Computed values

Formula, Method, Shortest adsorbate-to-substrate C–Si bond distance [angstrom], Shortest adsorbate-to-substrate C–Zr bond distance [angstrom], d_C–C of the adsorbed species [angstrom], d_C–H of the adsorbed species [angstrom]
CHC adsorbed on Si-terminated ZrSi2(021) (axes c < a < b), rev-vdW-DF2, 1.78, 2.36, 1.39, 1.10